Simulation summary

| compound | space group | system | experiment | method | remark | electron affinity (EA) [eV] |
|---|---|---|---|---|---|---|
| tetragonal Ag2HgGeSe4(1 0 0) surface | No. 121 | d_slab = 14.7 Å | - | r2SCAN+D3(BJ) | - | 5.34 |
| monoclinic HfSnSSe3 | No. 6 | two-dimensional (2D) nanosheet, layer count 1 | - | MS-B86bl | - | 5.89 |
| monoclinic HfSeTe | No. 6 | two-dimensional (2D) nanosheet, layer count 1 | - | HSE06+D3(BJ) | doubtful | 4.74 |
| rhombohedral YLuO3 (yttrium lutetium oxide) | No. 148 | (0001) facet, d_slab = 9.9 Å | - | r2SCAN | - | 0.82 |
| LuAgTe2 | P-421m | (100) surface, 10.3 Å film | - | r2SCAN+SOC | - | 4.50 |
| BaGaSnH | P3m1 | (11-20) surface, 11.3 Å film | - | WC | - | 3.36 |
| LiH2N | - | Ni substituting for Li in a sheet, 8.33% Ni | - | HSE06 | doubtful | 1.31 |
| rhombohedral barium hexafluoroplumbate(11-20) surface | No. 148 | d_slab = 3.7 Å | - | r2SCAN | - | 5.18 |
| PbBi2Po4 | R-3m | sheet, 1 layer | - | SCAN+rVV10 | - | 4.62 |
| orthorhombic zinc oxide(1 0 0) surface | No. 62 | d_slab = 19.8 Å | ZnO (P63mc): electron affinity 4.3 eV (n-type) | r2SCAN | - | 4.74 |
| Ca2ZrSnS6 | P21/c | (010) surface, 7.0 Å film | - | PBE0@PBE | - | 3.98 |
| monoclinic ferrous pyrophosphate(0 1 0) surface | No. 14 | d_slab = 9.8 Å | - | r2SCAN+rVV10 | - | 3.46 |